Computed values

At the r2SCAN+rVV10 level, rock salt AlN with B on 16.7% of the cation sites and Lu on 16.7% of the cation sites (stress-free, one quasi-random Al32B8Lu8N48 cell) shows an effective CN of Al of 4.9, a mean bond length around Al of 2.004 Å, an effective CN of Lu of 5.6, a mean bond length around Lu of 2.244 Å, an effective CN of B of 3.0 and a mean bond length around B of 1.491 Å.
At the r2SCAN+rVV10 level, zinc blende AlN with Si on 2.08% of the cation sites and C on 2.08% of the anion sites (stress-free, one quasi-random Al47SiCN47 cell) shows an effective CN of Al of 4.0, a mean bond length around Al of 1.892 Å, an effective CN of Si of 4.0, a mean bond length around Si of 1.803 Å, an effective CN of N of 4.0 and a mean bond length around N of 1.890 Å.
At the r2SCAN+rVV10 level, Al-W co-doped Pbcn HfO₂ (12.5 cat.% Al, 6.25 cat.% W) (fully relaxed, single Hf₂₆Al₄W₂O₆₄ SQS) shows an effective CN of Al of 5.5, a mean bond length around Al of 1.940 Å, an effective CN of Hf of 5.7, a mean bond length around Hf of 2.072 Å, an effective CN of W of 5.3 and a mean bond length around W of 1.891 Å.
According to r2SCAN+rVV10, rock salt AlN with Be on 12.5% of the cation sites and Sn on 12.5% of the cation sites (stress-free, one quasi-random Al36Be6Sn6N48 cell) has an effective CN of Al of 5.8, a mean bond length around Al of 2.030 Å, an effective CN of Sn of 5.9, a mean bond length around Sn of 2.125 Å, an effective CN of Be of 3.0 and a mean bond length around Be of 1.738 Å.